Computed values

DFT-PBEsol run on FeNi in #123, on the lattice of FePt finished: mean distance to the closest neighbouring atom = 2.657 angstrom, average Ni-site bond length (12 nearest neighbors) = 2.667 angstrom
DFT-HSE06 run on chalcopyrite AgGaS₂, +3% uniaxial strain along [100], other dimensions held finished: mean distance to the closest neighbouring atom = 2.379 angstrom, shortest center-to-vertex distance in the Ga coordination polyhedron = 2.303 angstrom, distance from gallium to the furthest atom in its first coordination sphere = 2.308 angstrom
HSE06+D3 run on CdI2-type SiS₂ in #164, +6.75% shear strain between [0001] and [11-20] finished: mean distance to the closest neighbouring atom = 2.284 angstrom, shortest center-to-vertex distance in the S coordination polyhedron = 2.284 angstrom, distance from sulfur to the furthest atom in its first coordination sphere = 2.291 angstrom
DFT-PBEsol run on Ce₂ZrO₆ in #164 (remark: doubtful) finished: mean distance to the closest neighbouring atom = 2.241 angstrom
DFT-PBEsol run on tetragonal double perovskite Cs₂AgAuCl₆, +2.4% uniaxial strain along [001], other dimensions held finished: mean distance to the closest neighbouring atom = 2.600 angstrom, shortest center-to-vertex distance in the Cl coordination polyhedron = 2.328 angstrom, distance from chlorine to the furthest atom in its first coordination sphere = 2.371 angstrom
DFT-PBEsol run on Fe₃PtPd₄ in #47, on the lattice of Fe3PtNi4 finished: mean distance to the closest neighbouring atom = 2.479 angstrom, average Pd-site bond length (12 nearest neighbors) = 2.529 angstrom
DFT-PBEsol run on InAl3N4 in Pm, +3% biaxial strain in the (001) plane, other dimensions held finished: mean distance to the closest neighbouring atom = 1.950 angstrom, shortest center-to-vertex distance in the Al coordination polyhedron = 1.871 angstrom, distance from aluminum to the furthest atom in its first coordination sphere = 1.996 angstrom
DFT-r2SCAN run on Ta₂NbMo₃ in #139, -2.25% biaxial strain in the (001) plane, other dimensions held finished: mean distance to the closest neighbouring atom = 2.744 angstrom, shortest center-to-vertex distance in the Nb coordination polyhedron = 2.744 angstrom, distance from niobium to the furthest atom in its first coordination sphere = 2.747 angstrom
r²SCAN+rVV10 run on In₂ZrCl₆ in #148, on the lattice of In2ZrBr6 finished: mean distance to the closest neighbouring atom = 2.656 angstrom, average Cl-site bond length (first coordination sphere) = 2.486 angstrom
DFT-PBEsol run on Cr₂Te₃ in #148, on the lattice of Ti2Te3 finished: mean distance to the closest neighbouring atom = 2.682 angstrom, average Cr-site bond length (first coordination sphere) = 2.772 angstrom
DFT-HSE06 run on tetragonal tungsten bronze K₃Li₂Nb₅O₁₅ in #127, +3% biaxial strain in the (110) plane, other dimensions held finished: mean distance to the closest neighbouring atom = 2.111 angstrom, shortest center-to-vertex distance in the Li coordination polyhedron = 2.110 angstrom, distance from lithium to the furthest atom in its first coordination sphere = 2.292 angstrom
r²SCAN+D3(BJ) run on VS2H in R3m, on the lattice of TaS2H finished: mean distance to the closest neighbouring atom = 2.182 angstrom, average V-site bond length (3 nearest neighbors) = 1.918 angstrom
DFT-r2SCAN run on Au₂NiSn in #160, +1.8% shear strain between [1-100] and [0001] finished: mean distance to the closest neighbouring atom = 2.572 angstrom, shortest center-to-vertex distance in the Au coordination polyhedron = 2.593 angstrom, distance from gold to the furthest atom in its first coordination sphere = 2.994 angstrom
DFT-HSE06 run on Tl2ZnF4 in I4/mmm, +2% biaxial strain in the (001) plane, other dimensions held finished: mean distance to the closest neighbouring atom = 2.296 angstrom, shortest center-to-vertex distance in the Tl coordination polyhedron = 2.943 angstrom, distance from thallium to the furthest atom in its first coordination sphere = 3.076 angstrom
DFT-PBEsol run on IrRhCoCu in #156, spins up-up-down-down finished: mean distance to the closest neighbouring atom = 2.556 angstrom
DFT-r2SCAN run on Sn₃Sb₂Se₆ in #162, +1.5% shear strain between [11-20] and [0001] finished: mean distance to the closest neighbouring atom = 2.919 angstrom, shortest center-to-vertex distance in the Sb coordination polyhedron = 2.887 angstrom, distance from antimony to the furthest atom in its first coordination sphere = 2.908 angstrom